First-principles data

With LAK on r²SCAN geometries, we obtain for an O atom (bonded to 1 Ga and 2 Zn; to 2 Ga and 2 Zn without the defect; 1.91 Å from the defect) at an O vacancy (charge +2; the missing O was bonded to 1 In, 1 Ga and 2 Zn; nearest metals Zn at 1.9 Å, Ga at 2.1 Å, Zn at 2.5 Å, In at 3.0 Å and Ga at 3.1 Å) in amorphous InGaZnO4 (remark: such values missed their lab check; a learned potential made the glass) a ¹⁷O quadrupolar coupling constant C_Q of 5.14 MHz.